1. AlInO₃ (R3m), under 12 GPa: r²SCAN change in volume -5.045 %
2. Ga2AlP2As (I-4m2), at 3 GPa: r²SCAN change in volume -3.249 %
3. Ba₂CoCu₂O₂S₂ (I4/mmm), under 3 GPa: GGA-PBEsol change in volume -3.137 %
4. chalcopyrite AgGaSe2 (I-42d), at 6 GPa: HSE change in volume -8.505 %
5. Cd₄Mg₂S₃Se₃ (P3m1), under 4.5 GPa: r²SCAN change in volume -6.816 %
6. Cl₆CsLiTe (P312), under 6 GPa: r²SCAN change in volume -23.68 %
7. Si5GeSn4 (I-4m2), at 8 GPa: HSE change in volume -9.074 %
8. GeSiC2 (R3m), at 10 GPa: r²SCAN change in volume -4.747 %
9. F₆Ge₄S (R3), under 1.5 GPa: r²SCAN+D3(BJ) change in volume -7.853 %
10. CaMg₂Sb₂ (P3̄m1), under 6 GPa: GGA-PBEsol change in volume -10.63 %
11. ordered Zr₀.₅Ti₀.₅NiGe₂ (P4mm), under 5 GPa: r²SCAN change in volume -3.495 %
12. Pd₃Se₂ (R32), under 2.5 GPa: r²SCAN change in volume -2.358 %
13. scheelite-type calcium tungstate, under 6 GPa: HSE change in volume -6.420 %
14. ordered Sn₀.₂₅Si₀.₇₅ (P3̄m1), under 3 GPa: r²SCAN change in volume -3.549 %
15. GaInN₃Sc (P3m1), under 6 GPa: r²SCAN change in volume -2.665 %
16. CuIn₄Ni (P4/mmm), under 6 GPa: r²SCAN change in volume -6.007 %